Simulation summary

interstitial H near the interface of SiO2 on the polar faces of 4H-SiC (model 3), 1.2 Å into the amorphous SiO2 from interface 1, the Si face, (0001), of 4H-SiC against SiO2, bonded to 1 C at charge +1, bonded to 1 Si at charge -1 by HISS (remark: one site in one model; the same calculation in HSE06 missed its lab check) -> U_eff = E(q+1) + E(q−1) − 2E(q) at q = 0 1.11 eV
second transition state in the aqueous cleavage of the Si-C bond of Si(OH)3-CH3 (a cluster model of a low-k organosilicate) by F⁻, 6 further explicit waters, etchant at 1 mol/L, associative path; at this point: Si-C breaks and H transfer by ωB97M-V/SMD//B3LYP-D4 -> Si-C Wiberg bond order (bond to the leaving group) 0.24, IAO-derived charge of the silicon center 1.91 e, IAO partial charge of the leaving carbon atom -0.98 e
bare Cu(111), C atom (bonded to 2 H, N and C; one of 4 alike) of intact adsorbed Zr(NEtMe)4, coverage 0.67 per nm² by RPBE ΔSCF on r2SCAN+rVV10 geometries (remark: its lab check passed, but had no case like this) -> C 1s core-level binding energy (CLBE, Fermi-level reference, aligned to one measured peak) 285.59 eV
amorphous indium gallium oxide with an atomic In:Ga ratio of 1:1, In atom (neighbours O at 2.04, 2.09, 2.13, 2.14 and 2.18 Å; nearest metal Ga at 2.94 Å; 4.82 Å from the defect) at an O vacancy holding one H (charge 0; as H on metal; the missing O was bonded to 2 In and 1 Ga; nearest metals Ga at 2.0 Å, In at 2.0 Å, In at 2.1 Å, In at 3.7 Å and Ga at 3.7 Å) by DFT-r2SCAN (remark: a learned potential made the glass; it may ionize in a larger cell; this form is never the stable one in HSE06) -> integrated s spin density within the atom's PAW sphere 0.004 electrons, p-projected spin density integrated over the atomic PAW sphere 0.001 electrons, n$_{d}$↑ − n$_{d}$↓ in the atom's PAW sphere 0.000 electrons
clean GaSb(110), neutral Bi atom on Sb's site, 1.58 nm² cell by r2SCAN+rVV10 (remark: this method missed its lab check) -> segregation energy from the 6th layer to the outermost layer, negative when segregation is favoured -0.30 eV, segregation energy from the 6th to the 2nd atomic layer, negative if favorable -0.03 eV, energy change on moving the atom from the sixth layer to the third layer -0.03 eV, E$_{seg}$, 6th → 4th layer (negative if favorable) -0.01 eV
In1 P1, $\mathrm{Bi_{In}}$ defect, most favourable atomic arrangement for each defect charge by DD-r2SCAN -> relaxation volume of the defect with charge 0 15.2 Å^3, biaxial strain coefficient of the formation energy, (001) plane, tensile strain positive, charge state q = 0 -61 meV/%, strain derivative of the defect formation energy under uniaxial tension along [110], charge state 0 -30 meV/%
amorphous-phase Al$_{3}$O$_{3}$N, reaction Al-O + H2 → Al-H + H-O of one molecule with one Al-O bond, one site selected as typical, initial bond length 1.79 Å, attacked Al linked to 2 O and 2 N, leaving-group O to 3 Al at 119° and 139° to the bond being broken by transition-state theory on r2SCAN+rVV10 (remark: not checked against measurements; a learned potential made the glass; other bonds change too; includes the molecule's move from another atom, where it may react more easily; rough, as the saddle's unstable mode wasn't resolved; the attacked bond doesn't fully break; no tunnelling or back reaction) -> decadic logarithm of the kinetic prefactor in s⁻¹ with the zero-point vibrational term at 25 °C 13.2, decadic logarithm of the kinetic prefactor in s⁻¹ with the zero-point vibrational term at 400 °C 13.1, decadic logarithm of the kinetic prefactor in s⁻¹ with the zero-point vibrational term at 900 °C 13.0
amorphous oxide with a metal composition of In:Ga:Zn = 3:1:1, O atom (bonded to 1 In and 2 Ga; 3.37 Å from the defect) at an O vacancy holding two H (charge 0; as two H on metals; the missing O was bonded to 1 In and 2 Ga; nearest metals Ga at 2.0 Å, Ga at 2.2 Å, In at 2.7 Å, In at 3.4 Å and In at 3.6 Å) by LAK on r2SCAN geometries (remark: such values missed their lab check; a learned potential made the glass) -> ¹⁷O NMR quadrupolar coupling parameter C_Q 4.50 MHz
the aqueous cleavage of the Sn-O bond of Sn(OH)3-OGa(OH)2(H2O) (a cluster model of an oxide of In, Ga, Zn or Sn, such as IGZO or ITO) by water, 3 further explicit waters, in pure water, hydrolysis by PBE0-D3(BJ)/SMD//B3LYP-D4 (remark: this method missed its lab check; the change with temperature is unreliable; the metal has fewer neighbors than in many solids, so may react far more easily than its film; the metal may hold too few waters; ωB97M-V's barriers on metals are below measured ones; forms with a further bridge, which can be much lower, were left out) -> base-10 logarithm of the per-bond Eyring rate (s⁻¹) in neat water at 80 °C 6.6, base-10 logarithm of the per-bond Eyring rate (s⁻¹) in neat water at 160 °C 7.7
interstitial H atom in the vicinity of the a-HfO$_{2}$/a-Al$_{2}$O$_{3}$ interface, within amorphous Al$_{2}$O$_{3}$, 1.1 Å off interface 1, attached to 1 O in charge state q = +1, to 1 Al and 1 Hf in charge state q = -1 by DFT-HSE06 (remark: one site in one model; a metastable level; its depth differs with its charge; this method missed its lab check; includes rebonding) -> configuration coordinate displacement ΔQ for the +1/0 transition 5.4 amu^½ Å
bare W(110), C atom (in C2H6N; bonded to 3 H and N; one of 2 alike) of the adsorbed product of the step Ta(NMe2)5 → Ta(NMe2)4* + NMe2*, coverage 0.88 per nm² by r2SCAN ΔSCF on r2SCAN+rVV10 geometries (remark: not checked against measurements; the product may have lower forms) -> C 1s BE shift (adsorbate-free surface WF added, ref. C bonded to 3 H and N in PDMAT gas) -0.18 eV, initial-state part of the C 1s shift (relative to C bonded to 3 H and N in gaseous Ta(NMe2)5, after adding the adsorbate-free surface's work function) 2.10 eV, final-state (screening) part of the C 1s shift (relative to C bonded to 3 H and N in gaseous Ta(NMe2)5, after adding the adsorbate-free surface's work function) -2.28 eV
Cd1 Te1, $\mathrm{Ti_{Cd}}$ defect, most favourable atomic arrangement for each defect charge by DFT-HSE06 (remark: not checked against measurements) -> (+1/0) charge transition level above the VBM at -1.5% hydrostatic volume change 0.722 eV, (+1/0) charge transition level above the VBM at +1.5% hydrostatic volume change 0.729 eV, charge transition level ε(+1/0) relative to the VBM at -2% biaxial strain in the (001) plane, most favorable defect orientation 0.685 eV, charge transition level ε(+1/0) relative to the VBM at +2% biaxial strain in the (001) plane, most favorable defect orientation 0.648 eV, (+1/0) charge transition level above the VBM at -1% strain under uniaxial stress along [110], most favorable defect orientation 0.689 eV, (+1/0) charge transition level above the VBM at +1% strain under uniaxial stress along [110], most favorable defect orientation 0.705 eV